First-principles data

According to TASK on r²SCAN+rVV10 geometries, a short-circuited Ag(001)/PbTiO3(001)/Ag(001) capacitor with a tetragonal P4mm film (16 cation planes, lower termination TiO2, upper termination PbO, face-centered cubic Ag epitaxially strained to the film, no intermixing, single domain, P away from the lower interface) (remark: the same calculation in HSE06 missed its lab check; the electrode is strained by up to 5.0%; sensitive to the k-mesh; a band edge is near the Fermi level in r2SCAN+rVV10, so carriers may spill into the film) has an n-type SBH (polarization away from the interface) of 1.29 eV, an electron barrier height for polarization directed toward the interface of 0.18 eV, a hole barrier Φh at the interface with negative bound polarization charge of 1.22 eV and a hole SBH at the interface on the head side of the polarization vector of 2.33 eV.
At the DFT (PBEsol) level, W_5 on clean rutile TiO2(110) (minimum-energy configuration found, non-reacted with the surface) (remark: the same calculation in r2SCAN+rVV10 missed its lab check; depends on the slab's thickness) shows a formation energy per atom relative to the bulk metal of 2.35 eV and an energy released per atom on forming the adsorbed cluster from free gas-phase atoms (positive if exothermic) of 6.79 eV.
At the optB88-vdW//rev-vdW-DF2 level, the reaction Al(N(CH3)2)(Me-amd)* → Al(Me-amd)* + N(CH3)2* on Al-terminated Ni2Al3(10-11) (Me-amd: N,N'-dimethylacetamidinate) (remark: the same calculation in rev-vdW-DF2 missed its lab check) shows an activation energy from the adsorbed reactant of 0.67 eV.
At the rev-vdW-DF2//r²SCAN+rVV10 level, the removal of one surface atom as GeO(g) on Ge(110) with a full H monolayer, one per outermost Ge, plus 17.7 adsorbed O per nm² (1.36 nm² supercell) (remark: not checked against measurements; a rebuilt layer, which a real surface needn't reach; an upper bound) shows a lowest removal energy found among the sites, with any ligands supplied by the surface of 3.06 eV.
At the DD-PBE0 on HSE06 geometries level, palladium substituting for gallium in zinc blende gallium(III) arsenide (charge -1, spin 1, about C3v symmetry, nucleus: Pd with 4 As at 2.44 to 2.46 Å, part of the defect and with the most spin) (remark: transition-metal guests' couplings missed their lab check; the ground state is unsure; sensitive to the k-mesh; the orbital term is left out, and may be large) shows an A_iso(¹⁰⁵Pd) of 22.1 MHz and a ¹⁰⁵Pd axial hyperfine constant b (with A∥ = a + 2b) of 9.52 MHz.
At the r²SCAN+rVV10 level, a surface O atom (bonded to Cu, and to C and Al of the adsorbate; 1.2 Å above the adsorbate-free surface's top heavy atom) beside reacted AlMe3 (split into CH3Al (on O), CH3 (on O) and CH3CuO (with CuO from the slab, with no bond to the surface)) on Cu2O(111) (clean surface) (areal coverage of 0.81 per square nanometer) (remark: another termination may be more stable; the surface is metastable, as it has a lower form; includes a rearrangement of the slab; other products may be lower) shows an interatomic distance between bonded O and Cu atoms of 2.07 Å, a bond length between surface O and adsorbate C of 1.42 Å and a bond length between surface O and adsorbate Al of 1.77 Å.
According to r²SCAN on HSE06 geometries, Ti on Hf's site next to Zr on Hf's site in monoclinic HfO2 in P21/c (charge +1, spin 1/2, about C1 symmetry, nucleus: O with 3 Hf at 2.15 to 2.24 Å and 1 Ti at 2.24 Å, 2.83 Å from the atom with the most spin) has a ¹⁷O CQ of -1.63 MHz and a net spin within the atom's Voronoi cell of 0.018 electrons.
At the r²SCAN on HSE06 geometries level, Na on Mg's site next to a vacancy of Mg in MgO in Fm-3m (charge +1, spin 2, about C2v symmetry, nucleus: O with 4 Mg at 2.02 to 2.21 Å and 1 Na at 2.25 Å, with the most spin, mean of 2 alike) shows a ¹⁷O CQ of -12.7 MHz and a net spin within the atom's Voronoi cell of 0.704 electrons.
At the finite-field PBEsol level, those unreacted Si-H bonds that were held in place (7 per cell) around the step Si-H* + SiMe3(NMe2) → Si-SiMe3* + HNMe2 on H-terminated Si(100)-(2×1) (one H per dimer atom) (1.2 nm² surface cell) (remark: not checked against measurements; the product may have lower forms; each bond is taken as a local mode) shows a combined infrared band strength of their stretches following the step, for polarisation normal to the surface of 79 km/mol.
According to RPBE//rev-vdW-DF2, the reaction HCOOH* → HCOO* + H* on Rh(211) precovered with 9.4 CO per nm² (1.07 nm² cell) (remark: not checked against measurements) has a reaction energy at infinite separation of the adsorbed species of 0.83 eV.
According to DD-PBE0 on HSE06 geometries, Ag on Si's site in beta-Si3N4 in P63/m (charge -1, spin 1, about Cs symmetry, nucleus: Si with 4 N at 1.69 to 1.74 Å, 3.19 Å from the atom with the most spin, mean of 2 alike) has a net spin within the atom's Voronoi cell of 0.008 electrons.
At the DFT (PBEsol) level, the band of the antisymmetric Hf-O stretch of O bonded to two Al and Hf (mixed with the Al-O stretch of O bonded to two Al and Hf; one mode per cell) at the reacting site after the step O-H* + O-Hf(OH)3* → (O)2Hf(OH)2* + H2O (earlier: HfCl4 binds at O-H and loses Cl as HCl, then H2O replaces the grafted group's Cl with OH, releasing HCl (three times)) on OH-terminated α-Al2O3(0001) with 15.3 bridging OH nm⁻² (1.4 nm² surface cell) (remark: not checked against measurements; the product may have lower forms; less sure, as it couples to atoms that were held; rough, from few k-points) shows a sum of the two in-plane components of the infrared intensity per cell of 590 km/mol.